DFT results

## orthorhombic Ni2CuSn [Amm2]
PET-OMat-S (machine-learned potential) results
bulk modulus: 148 GPa

## tetragonal TiAl2 [I4/mmm]
DFT (LDA) results
density of states at the Fermi level: 0.472 states/eV per atom
average electron speed at the Fermi level: 5.389 10⁵ m/s

## trigonal Cu3Se2Te [P3m1]
DFT (PBE) results
D(E) averaged from about 0.4 eV below to about 0.4 eV above EF: 0.357 states/eV per atom

## tetragonal Co6PtNi [P4/mmm]
DFT (PBEsol) results
theoretical density: 11.31 g/cm³
nearest-neighbor distance averaged over all atoms: 2.466 angstrom
a-axis length: 3.558 angstrom
unit-cell parameter c: 7.041 angstrom
mean first-shell distance at the Co site: 2.581 angstrom